Computed values

formula	space group	system	theory	remark	result
L12 Pt₃Co	-	tin at the platinum position (Sn_Pt), 1 in 24	DFT-r2SCAN	-	substitutional energy -0.43 eV
B₆P₅Sb	Cm	neutral copper interstitial defect (Cuᵢ), 48-atom cell, from the pure elements	r2SCAN+D3(BJ)-ATM+SOC	doubtful: it includes the strain energy of another functional's geometry	formation enthalpy 4.08 eV
NbAlCa₂O₆ (010)	P2₁/c	5.4 Å film	DFT-PBEsol	-	IP 5.08 eV
Ni₃Ta	-	(0001) thin film, about 13 Å thick	HSE12	-	density of electronic states g(E) within roughly 0.2 eV on either side of the Fermi level 0.273 states/eV per atom
Hf₆Sb₂As	-	(101̄0) thin film, about 13 Å thick (on the ordered crystal's own axes), with Nb for the outermost Hf	MGGAC	-	work function Φ 4.19 eV
InAgNi₂ (101̄0)	P3̄m1	14.6 Å film	DFT (LDA)	-	density of electronic states g(E) within roughly 0.2 eV on either side of the Fermi level 0.720 states/eV per atom
Ba₄TeI₄ (010)	C2/m	7.3 Å film	DFT-r2SCAN	-	work function Φ 2.02 eV
W₃NbSe₆Te₂	Pm	molybdenum at the tungsten position (Mo_W) (site 1 of 3), 1 in 6	r2SCAN+rVV10	-	substitutional energy -0.50 eV